Computed values

Bi₅Au₂S₃ [Cmmm], no spin; r2SCAN+rVV10; formation energy per atom: -0.2 eV/atom